Computed values

rev-vdW-DF2 gives a (102) slab of Ni2Si (dinickel silicide) (Pnma) (outer planes as cut: Si/Si/Si/Si at depths of 0.0/0.1/0.2/0.3 Å, axes: 5.0 × 3.7 × 7.0 Å) (remark: not checked against measurements) a surface energy (at mid-range chemical potentials) of 2.32 J/m2, a surface energy (Si-poor limit) of 2.62 J/m2 and a surface energy (Si-rich limit) of 2.02 J/m2.

PBEsol ΔSCF on r2SCAN+rVV10 geometries gives an N atom (in C4H12N, which has no bond to the surface; bonded to 2 H and 2 C; donating 2 H bonds to O) of reacted HNEt2 (turned into C4H12N (with H from the slab, with no bond to the surface)) on amorphous SiO2 with a surface OH density of 4.1 nm⁻² (θ = 0.69 nm⁻²) (remark: its lab check passed, but had no case like this; one small patch, and a learned potential made the glass; the surface is metastable, as it has a lower form; other products may be lower) a core-level N 1s binding energy (from the vacuum level of the adsorbate-free surface, calibrated to one measured line) of 407.12 eV.

HSE06-D3(BJ)//r2SCAN+rVV10 predicts that the reaction O-H* + BCl3 → O-BCl2* + HCl (first ligand exchange) on amorphous InGaZnO4 surface with 6.9 OH groups per square nanometer (lateral cell size 1.16 nm²) (remark: not checked against measurements; one patch of a glass that a learned potential made; other bonds change too) has a reaction energy (from the separated reactants to the separated products) of -1.07 eV.

HSE06 on r2SCAN+rVV10 geometries predicts that Pbcn-phase HfO2 with Ce substituting 6.25% of the cations (Hf30Ce2O64 SQS supercell, one configuration, matched to the polar phase's (001) plane at 0% biaxial strain, own lowest-energy orientation) (remark: not checked against measurements) has a highest filled level relative to the polar Pca21 film's (aligned at the anions) of -0.35 eV and a lowest empty level relative to the polar Pca21 film's (aligned at the anions) of -0.22 eV.

optB88-vdW//rev-vdW-DF2 gives the elementary step SiHCH3* + * → CH3* + SiH* on Co(0001) (remark: the same calculation in rev-vdW-DF2 missed its lab check) an activation barrier from the adsorbed reactant of 1.09 eV.

B2GP-PLYP-D3(BJ)//ωB97X-D3(BJ) gives the gas-phase dissociative ionization e⁻ + SiF2(NMe2) → SiF2 + NMe2⁺ + 2 e⁻ (remark: not checked against measurements; a ground state's spin is unsure; the ion is taken intact, though it has a lower isomer) a thermochemical threshold energy at 0 K of 10.92 eV.

r2SCAN+rVV10 gives the reaction Ru(EtCp)2 → C14H17Ru* + H* (by C-H scission; Ru(EtCp)2 = bis(ethylcyclopentadienyl)ruthenium) at a full inhibitor layer of methanethiol (bound by MeSH → CH3S* + ½ H2; 6.3 per nm²), less one molecule per cell, on bare Ru(0001) (1.57 nm² cell) a Bader charge of the reacting Ru atom at the transition state of 0.15 e, a Bader charge of the reacting C atom at the transition state of -0.23 e and a Bader charge of the reacting H atom at the transition state of -0.05 e.

PBEsol + defect scattering theory gives off-center O on the Si site in MoSi2 (molybdenum disilicide) (I4/mmm) (remark: not checked against measurements; only the initial slope, as a whole at.% may add far less; may not be converged with the cell's size) a residual resistivity in the dilute limit (averaged over directions) of 104 μΩ cm per at.%.

rev-vdW-DF2 predicts that CH3C(a) → CH2C(a) + H(a) on the Mo(110) facet (remark: this method missed its lab check) has an activation barrier from the adsorbed reactant of 0.54 eV.

one-shot HSE06 on r2SCAN+rVV10 orbitals and geometries predicts that a substrate-free (001) film of beta-Ga2O3 (C2/m) made up of 6 cationic layers (indexed on a 12.2 × 3.0 × 5.8 Å cell, 2×1 cell, with 2 × (O replaced by NH) on each face per 37 Å² cell) (remark: not checked against measurements; sensitive to the arrangement of H; the k-mesh can miss a band edge) has an electron affinity (from the bulk band edge, mean of both faces) of 4.08 eV.

ωB97M-V//ωB97X-D3(BJ) gives the gas-phase dissociation Sr(C5Me5)2⁻ → Sr(C5Me5)⁻ + C5Me5 (remark: not checked against measurements; more diffuse functions might bind the anion more) a dissociation energy at 0 K of 2.78 eV.

scalar-relativistic MP2 gives an isolated pair of neutral Al and Ta atoms (lowest electronic state found, classical scattering by the repulsive part of the potential, by centre-of-mass energy) (remark: not checked against measurements; less sure, as one determinant describes the pair poorly) a momentum-transfer cross section (at 100 eV) of 3.88 Å² and a momentum-transfer cross section (at 300 eV) of 2.33 Å².

r2SCAN+rVV10 predicts that polar o-HfO2 with 3.12% of the cations replaced by Ba and 1.56% of the O sites left vacant as compensation (zero stress, one Hf31BaO63 SQS supercell, coherent switching, oxygen moving across the cation planes, Pbcm pathway) has a volume per cation site (at the transition state) of 32.73 Å³ and a computed band gap (at the transition state) of 4.12 eV.

r2SCAN with HSE06 band edges gives an interstitial ruthenium atom (Ru(i)) in CuAu-I GaAlAs2 (chemically ordered alloy, elemental reservoirs (Δμ_i = 0 for all species)) (remark: a lower state may be missing; not checked against measurements) a formation energy with Fermi level in mid gap of 2.52 eV and a most stable charge with Fermi level in mid gap of 0.00 e.

LAK on r2SCAN geometries predicts that an In atom (with a share of the trapped electrons; neighbours O at 2.12, 2.14, 2.17 and 2.22 Å; nearest metal Ga at 2.75 Å; 3.86 Å from the defect) at interstitial H (charge -1; as a hydroxyl; nearest metals Ga at 2.5 Å, Ga at 2.7 Å, In at 2.8 Å, In at 3.0 Å and Ga at 3.2 Å) in amorphous In-Ga-Zn oxide (In:Ga:Zn = 2:3:1) (remark: such values missed their lab check, which had only other elements; a learned potential made the glass; it may ionize in a larger cell; metals trap two of the electrons, and in HSE06 such forms are almost never as stable as charge +1; the sign means little, as η is near 1) has a quadrupole coupling C_Q of ¹¹⁵In of 219 MHz and a field-gradient asymmetry η of 0.95.

hybrid DFT (HSE06) predicts that Cl on C's site next to a vacancy of C in 4H-SiC (P63mc) (on the hexagonal site of C and the hexagonal site of C, net spin 1 μB at charge 0 and 0 μB at charge -1) (remark: such values missed their lab check) has a relaxation energy (charge 0, from the geometry of charge -1) of 0.54 eV, a Huang Rhys factor (charge 0, from the geometry of charge -1) of 8.8, an effective phonon energy (charge 0, along the 0/-1 configuration coordinate) of 57 meV, a relaxation energy (charge -1, from the geometry of charge 0) of 0.41 eV, a Huang Rhys factor (charge -1, from the geometry of charge 0) of 6.2 and an effective phonon energy (charge -1, along the 0/-1 configuration coordinate) of 59 meV.

optB88-vdW//r2SCAN+rVV10 gives the reaction NH2* + FC6H4NH2 → C6H5FN* + NH3 on a-Si3N4 with 4.3 NH2/nm² and 4.3 NH/nm² (slab cell with a surface area of 1.16 nm²) (remark: r2SCAN+rVV10 missed its lab check on barriers; its edge-sharing tetrahedra may be unusually reactive; one patch of a glass that a learned potential made; the adsorbed and transition states count from slightly different forms of the surface; the slab has a lower form) an activation barrier (from the adsorbed state) of 1.76 eV.

r2SCAN+rVV10 predicts that the band of the Ge-Si stretch of SiH3 bonded to Ge (one mode per cell) at the reacting site after the step SiH3CH3(g) → SiH3* + CH3* (at the two atoms of one dimer (bare Ge and bare Ge)) on otherwise H-covered Si(001)-2×1 (2.4 nm² cell) (remark: not checked against measurements; this method's intensities are noisy on Si and Ge, and weak ones by twofold or more; the product may have lower forms) has an infrared intensity (per cell, field normal to the surface) of 0.0 km/mol.

rev-vdW-DF2 predicts that the reaction (CH3)2NNH2* → CH3N(CH2)NH2* + H* on Cu(111) (remark: this method missed its lab check) has an activation barrier from the adsorbed reactant of 1.16 eV and an energy of the transition state relative to the gas-phase reactant of 0.26 eV.

r2SCAN+rVV10 predicts that polar o-HfO2 with 12.5% of the cations replaced by Er and 3.12% of the O sites left vacant as compensation (zero stress, one Hf28Er4O62 SQS supercell, coherent switching, oxygen moving across the cation planes, Pbcm pathway) has a mean travel of the anions relative to the cations of 0.753 Å and an effective charge of an anion over its travel of -2.02 e.

DFT (r2SCAN) predicts that a Zn atom (neighbours O at 1.91, 1.94, 1.98 and 2.08 Å; nearest metal Ga at 2.88 Å) in a-In–Ga–Zn–O with cation ratio In:Ga:Zn = 3:1:2 (quenched structure 6, no defects) (remark: not checked against measurements; a learned potential made the glass) has an initial-state Zn 1s binding-energy shift (relative to its element's mean in the defect-free film) of -0.35 eV.

r2SCAN+rVV10 on rev-vdW-DF2 geometries predicts that an ordered monolayer of the sulfonic acid C10H5F17O3S (R-SO3H → RSO3* + ½ H2, R = 1H,1H,2H,2H-perfluorodecyl) on W(110) (clean surface) (grafting density 2.83 molecules/nm², 1 per simulation cell) (remark: this kind of calculation missed its lab check; such changes were mostly too negative) has a change in work function on coating of -2.14 eV.

ωB97X-D3(BJ) predicts that gaseous SnClBr2⁻ (singlet, anion of: dibromochlorotin) has a Hirshfeld charge on the Sn atom of 0.14 e, a Hirshfeld charge on the Cl atom of -0.38 e and a Hirshfeld charge on each Br atom of -0.38 e.

HSE06 on r2SCAN+rVV10 geometries gives La/Nb co-substituted Pca2₁ ZrO2 (La on 6.25% of cation sites, Nb on 6.25% of cation sites) (stress-free, Zr28La2Nb2O64 SQS supercell, one configuration) (remark: not checked against measurements) a computed band gap (counting any defect levels) of 4.63 eV.